Simulation summary

formula  space group  functional  shear modulus of elasticity [GPa]  tensile modulus [GPa]  ν  crystallographic density Dx [g cm⁻³]  bulk modulus −V(∂P/∂V) [GPa]  elastic anisotropy index Aᵁ  measured
Ca2Rh3IrGa4  P-4m2  r2SCAN  32.7  89.8  0.37  7.89  118  0.17  -
Sc2Co3Si  P63/mmc  r2SCAN  65.3  169  0.29  5.90  135  0.34  -
monoclinic AgFeO2  C2/c  r²SCAN+U  43.5  119  0.36  6.60  144  4.2  AgFeO2 (delafossite, R-3m): density 6.39 g/cm³ (single crystal, Berman balance in toluene)
monoclinic PdCrTe4  P2/m  r²SCAN+rVV10  16.6  44.4  0.34  7.26  43.1  1.9  -
tetragonal Sc2Au2Ga  P4/mbm  r2SCAN  36.4  98.0  0.35  9.48  106  1.2  -
monoclinic Sc4Rh2In5  P2/m  r2SCAN  39.8  102  0.29  6.87  78.7  0.36  -
trigonal Pd2IrTe6  P-31m  r²SCAN+rVV10  29.9  77.4  0.30  8.83  59.2  0.75  -
tetragonal CaY2Ga9  P4/mmm  r2SCAN  40.0  99.2  0.24  6.05  63.6  0.02  -
orthorhombic BaAg  Pnma  r2SCAN  11.3  29.3  0.29  5.63  23.2  0.17  density 5.68 g/cm³ (FeB type, X-ray diffraction)
Sr2BeSi2O7  P-421m  r2SCAN  63.1  160  0.26  3.90  113  0.10  -
monoclinic Sr4CaYCu4Ga2O14  C2  r2SCAN  63.2  162  0.29  5.48  125  0.13  -
Y2RhZn  P21/m  r2SCAN  20.1  55.6  0.38  6.45  77.0  0.68  -